With ωB97M-V//r2SCAN+rVV10, we obtain for ZrF4 adsorbed on the α-cristobalite SiO2 (101) surface (4.9 single silanols nm⁻²) (non-dissociative adsorption, θ = 0.61 nm⁻²) (remark: the same calculation in r2SCAN+rVV10 missed its lab check) an adsorption energy (negative if bound) of -1.59 eV.

With HSE06-D3//r2SCAN+rVV10, we obtain for clean anatase TiO2(101) with adsorbed C2H4 (non-dissociative adsorption, θ = 0.86 nm⁻²) an adsorption energy (negative if bound) of -0.63 eV.

With HSE06-D3//r2SCAN+rVV10, we obtain for AlMe2Cl adsorbed on the bare GaN(10-10) surface (non-dissociative adsorption, θ = 1.01 nm⁻²) (remark: not checked against measurements; counts from the monomer, though the vapour can be largely dimers; at best metastable, as a reacted form is lower in r2SCAN+rVV10) an adsorption energy (negative if bound) of -3.19 eV.

Calculations on Mo(C6H6)2 on the hydroxylated (0001) face of alpha-phase Al2O3 bearing 15.3 bridging OH nm⁻² (non-dissociative adsorption, θ = 0.73 nm⁻²) with RPBE-D3//r2SCAN+rVV10 (remark: not checked against measurements) yield an adsorption energy (negative if bound) of -0.87 eV.

Calculations on MoCl3(ads) on Mo(111) with r2SCAN+rVV10//rev-vdW-DF2 (remark: the same calculation in rev-vdW-DF2 missed its lab check; some starts fell apart, so it may be short-lived) yield an adsorption energy (negative if bound) of -7.29 eV and a formation energy (against Mo(s), HCl(g) and H2(g)) of -6.60 eV.

With r2SCAN+rVV10, we obtain for the Mo(CO)6/amorphous InGaZnO4 adsorption system with a bare substrate (non-dissociative adsorption, θ = 0.86 nm⁻²) (remark: not checked against measurements; one small patch, and a learned potential made the glass) an adsorption energy (negative if bound) of -1.07 eV.

With optB88-vdW//rev-vdW-DF2, we obtain for HCHO on Si-precovered (16.1 nm⁻²), Si-terminated CoSi2(111) (slab area 1.12 × 10⁻¹⁴ cm² per cell) (remark: the same calculation in rev-vdW-DF2 missed its lab check on clean surfaces) an adsorption energy (negative if bound) of -1.51 eV and a change in adsorption energy from the clean surface (positive if weaker) of -0.27 eV.

With rev-vdW-DF2//r2SCAN+rVV10, we obtain for OH on the clean bixbyite Y2O3(111) surface (non-dissociative adsorption, θ = 0.52 nm⁻²) (remark: not checked against measurements) an adsorption energy (negative if bound) of -2.60 eV.